Computed values

We ran DFT-HSE06 on the Mg–Si complex (Mg(Hf)–Si(Hf)) in polar orthorhombic hafnium oxide in No. 29 (remark: the host may rearrange around Mg_Hf–Si_Hf(0); the host may rearrange around Mg_Hf(0)) and found that its binding energy Eb for Mg(Hf)⁰ + Si(Hf)⁰ → (Mg(Hf)–Si(Hf))⁰ (positive = bound) is 1.66 eV.